Within PBEsol, ordered In₀.₅Al₀.₅N (space group Pmc2₁) (-0.8% (010) biaxial strain) is found to have an energy relative to the unstrained cell of 1.594 meV/atom and a mean in-plane stress, positive in tension of -2.456 GPa.
orthorhombic ZnSiN₂ (+1% (001) biaxial strain) was studied in r2SCAN+D3(BJ), where its energy relative to the unstrained cell equals 3.043 meV/atom and its mean in-plane stress, positive in tension equals 4.717 GPa.
PtS₂ (space group R-3m) (-3.6% biaxial strain parallel to (0001), zero out-of-plane strain) was studied in r2SCAN+D3(BJ), where its energy relative to the unstrained cell equals 42.64 meV/atom and its mean in-plane stress, positive in tension equals -10.45 GPa.
Sn₂AsS (space group R-3m) (ε_[11-20] = -3.6%, uniaxial) was studied in LDA (remark: doubtful), where its energy relative to the unstrained cell equals 5.159 meV/atom.